DFT results

rev-vdW-DF2//r²SCAN+rVV10 run on wurtzite ZnO(0001) surface hydroxylated with 5.6 OH/nm² at bridging sites, inhibitor layer of butanethiol (bound by BuSH + OH* → C4H9S* + H2O), supercell area of 1.44 nm² (remark: r2SCAN+rVV10 missed its lab check on layers' densities and losses) finished: incremental reaction energy per molecule from 0 to 0.7 molecules per nm² = -0.66 eV, incremental reaction energy per molecule from 0.7 to 1.4 molecules per nm² = -0.70 eV, incremental reaction energy per molecule from 1.4 to 2.1 molecules per nm² = -0.88 eV, incremental reaction energy per molecule from 2.1 to 2.8 molecules per nm² = -0.87 eV, incremental reaction energy per molecule from 2.8 to 3.5 molecules per nm² = -0.61 eV, incremental reaction energy per molecule from 3.5 to 4.2 molecules per nm² = -1.06 eV